First-principles data

Ga₂MgCa₃ [P4/mmm, no. 123] was studied in DFT-r2SCAN, where its computed band gap equals 0.0 eV. Within DFT-HSE06, In₃AuCa₃Ge₂ [P6̄2m, no. 189] is found to have a computed band gap of 0.0 eV. Tl3RhO6 [R-3] was studied in DFT-HSE06, where its computed band gap equals 0.5 eV. Au₂YTe₃ [C2/m, no. 12] was studied in DFT-HSE06, where its computed band gap equals 0.0 eV. Within DFT-r2SCAN, Al₂Ni₄ZrSc [P6̄m2, no. 187] is found to have a computed band gap of 0.0 eV. Within DFT-HSE06, NpPb₂K₃S₆ [C2/m, no. 12] is found to have a computed band gap of 1.4 eV. Within DFT-r2SCAN, IrY₈ [P6̄2m, no. 189] is found to have a computed band gap of 0.0 eV. RuPr₆Br₁₀ [P1̄, no. 2] was studied in DFT-HSE06 (remark: 4f levels left out), where its computed band gap equals 0.7 eV. Within DFT-HSE06, MnCaF₄ [P4/nbm, no. 125] is found to have a computed band gap of 6.1 eV. Zn₃Fe₄ [I4/mmm, no. 139] was studied in DFT-r2SCAN, where its computed band gap equals 0.0 eV. FePuGeH₂ [Cmcm, no. 63] was studied in DFT-HSE06, where its computed band gap equals 0.0 eV. MnCaF₆ [Fm3̄m, no. 225] was studied in DFT-HSE06, where its computed band gap equals 5.5 eV.